## Mg₂CaSb₂ [Fdd2]
DD-r2SCANH with spin-orbit coupling results
smallest vertical gap relative to the band gap E_g, both from DD-r2SCANH: 0.00 eV

## Cs2PbCl2F2 [I4/mmm]
DD-r2SCANH with spin-orbit coupling results
smallest vertical gap relative to the band gap E_g, both from DD-r2SCANH: 0.00 eV

## LiVMoO6 [R3]
DD-r2SCANH with spin-orbit coupling results
smallest vertical gap relative to the band gap E_g, both from DD-r2SCANH: 0.19 eV

## Sc₂O₂S [P3̄m1]
DD-r2SCANH results
smallest vertical gap relative to the band gap E_g, both from DD-r2SCANH: 0.79 eV

## Al₂MgSiN₄ [Pmn2₁]
DD-r2SCANH results
smallest vertical gap relative to the band gap E_g, both from DD-r2SCANH: 0.14 eV

## Zn₂GeSe₄ [I4̄2m]
DD-r2SCANH with spin-orbit coupling results
smallest vertical gap relative to the band gap E_g, both from DD-r2SCANH: 0.00 eV

## Be₂ZnHgTe₄ [I4̄]
DD-r2SCANH with spin-orbit coupling results
smallest vertical gap relative to the band gap E_g, both from DD-r2SCANH: 0.11 eV

## In₂Zn₁₅P₁₂ [F222]
DD-r2SCANH with spin-orbit coupling results
smallest vertical gap relative to the band gap E_g, both from DD-r2SCANH: 0.00 eV

## HgLiPS₄ [I4̄]
DD-r2SCANH with spin-orbit coupling results
smallest vertical gap relative to the band gap E_g, both from DD-r2SCANH: 0.23 eV

## Cs₄SeCl₂ [Cmmm]
DD-r2SCANH with spin-orbit coupling results
smallest vertical gap relative to the band gap E_g, both from DD-r2SCANH: 0.14 eV

## KNb(BO3)2 [R-3]
DD-r2SCANH with spin-orbit coupling results
smallest vertical gap relative to the band gap E_g, both from DD-r2SCANH: 0.00 eV

## ReK₂N₃ [Cmcm]
DD-r2SCANH with spin-orbit coupling results
smallest vertical gap relative to the band gap E_g, both from DD-r2SCANH: 0.11 eV

## LuHO [P21/c]
DD-r2SCANH with spin-orbit coupling results
smallest vertical gap relative to the band gap E_g, both from DD-r2SCANH: 0.18 eV

## Nb₄MgLi₂O₈ [P2/m]
DD-r2SCANH with spin-orbit coupling results
smallest vertical gap relative to the band gap E_g, both from DD-r2SCANH: 0.00 eV

## ScSbO₄ [P2/c]
DD-r2SCANH with spin-orbit coupling results
smallest vertical gap relative to the band gap E_g, both from DD-r2SCANH: 0.04 eV

## ScLuH₂O₂ [P4̄m2]
DD-r2SCANH with spin-orbit coupling results
smallest vertical gap relative to the band gap E_g, both from DD-r2SCANH: 0.54 eV